Calculated properties

We ran LDA on trigonal IrCoPbO6 in P-31m and found that its net magnetization is 0.04 Bohr magnetons per atom.
We ran SCAN on Tl2HfBr2I4 in C2/m (remark: doubtful: it includes the strain energy of another functional's geometry) and found that its enthalpy of formation is -1.17 eV atom⁻¹.
We ran HSE06 on the (100) facet of orthorhombic Mg2Cd3S3Se2 in Imm2 (8.3-Å-thick slab) and found that its CBM depth below vacuum is 3.69 eV.
When V_Bi× in rhombohedral AuBi2Sb in R-3m (28-atom supercell) is calculated with r2SCAN, the DOS within ~0.4 eV of E_F is 0.464 states/eV per atom.
When orthorhombic Yb2AgAuIn4 in Amm2 is calculated with r2SCAN, the VRH shear modulus G is 33.51 GPa, the aggregate Young's modulus Y (VRH) is 85.89 GPa, the YbAuIn2–YbAgIn2 mixing energy (Cmcm endmembers as reference) is 3.460 meV atom⁻¹, the isotropic Poisson ratio (VRH) is 0.281, the longitudinal wave velocity of the polycrystalline aggregate is 3.341 km/s and the isotropic aggregate V_S is 1.843 km/s.
We ran vdW-DF-cx on the (110) facet of rock salt InAs in Fm-3m (12.0-Å-thick slab) and found that its DOS within ~0.2 eV of E_F is 0.587 states/eV per atom.
We ran PBEsol on trigonal NaLiTeF6 in P312 and found that its direction-averaged optical dielectric constant is 2.478 and its isotropically averaged refractive index n(λ → ∞) is 1.574.
We ran HSE06 on rhombohedral TaNb4Ti2C7 in R-3m and found that its DOS within ~0.4 eV of E_F is 0.252 states/eV per atom.